Mg2CdSc6In3 (C2/m) by DFT-LDA (remark: doubtful: it includes the strain energy of another functional's geometry) => formation energy -0.4 eV per atom
L10 NiFe (P4/mmm), substitutional antimony on the iron site (Sb$_\text{Fe}$), 1/16 substitution by r2SCAN+rVV10 => density of electronic states g(E) within roughly 0.4 eV on either side of the Fermi level 0.602 states/eV per atom, electron spin polarization in an energy window around E$_{F}$ -51.82 %, total spin moment per cell 53.58 μ_B, maximum site-projected spin moment 3.042 μ_B